Calculations on ZrNbCN (P4/mmm) (uniaxial [001] strain of -1.5%) with DFT-PBEsol yield a mean density of states in a window of roughly ±0.2 eV centred on EF of 0.355 states/eV per atom, an average vF of 7.926 10⁵ m/s, an energy difference ΔE with respect to the unstrained lattice of 5.903 meV per atom and a uniaxial normal stress (compression negative) of -10.87 GPa.
With DFT-PBE, we obtain for rhombohedral cesium germanium trichloride (R3m) (+1.5% strain along the [1-100] axis, no transverse cell relaxation) an average nearest-neighbor distance ⟨dNN⟩ of 2.701 Å, a minimum distance from Cs to its nearest neighbors of 3.881 Å and a maximum first-shell bond length around cesium of 3.998 Å.
Calculations on Hg3Bi2 (Pn-3m) with DFT-PBE yield a calculated density of 9.400 g/cm3, an average nearest-neighbor distance ⟨dNN⟩ of 3.081 Å, a unit-cell parameter a of 7.116 Å and a mean distance d_avg of the 6 nearest atoms from the Bi site of 3.081 Å.
Calculations on Co6NiAg6Si2 (Fd-3m) with DFT-PBE yield a volume of 14.2 Å³ per atom.
Calculations on Cd4SSe2Te (Pm) (+1.5% uniaxial strain along [010], other dimensions held) with HSE06@PBE yield a theoretical energy band gap of 0.98 eV.
With rev-vdW-DF2, we obtain for 3R-MoSSe a volume of 19.4 Å³ per atom.
With DFT-PBEsol, we obtain for MgScS2I (I-4m2) a minimum optical phonon frequency ω_min at the Γ point (imaginary modes negative) of 49.33 1/cm, a mean clamped-ion dielectric constant of 5.589, a directionally averaged long-wavelength refractive index of 2.364 and a signed birefringence (nε − nω) of -0.115.
Calculations on ordered Sn0.2Si0.3Ge0.5 (I-4m2) with MACE-MPA-0 (machine-learned potential) yield a K0 of 61 GPa.
Calculations on InGa2AlP4 (Pm) with DFT-PBE yield a minimum distance from Ga to its nearest neighbors of 2.351 Å and a maximum first-shell bond length around gallium of 2.422 Å.
With DFT (LDA), we obtain for ordered Mo0.5W0.5S2 (P-6m2) a ΔHf of -1.23 eV per atom.
With r2SCAN+rVV10, we obtain for TaSi3C4 (P3m1) a mean density of states in a window of roughly ±0.4 eV centred on EF of 0.134 states/eV per atom.
With DFT-PBE, we obtain for ZrNbF6 (Fm-3m) ((111) plane strained biaxially by +1%, remaining dimensions unchanged) (remark: doubtful) an energy difference ΔE with respect to the unstrained lattice of 1.481 meV per atom.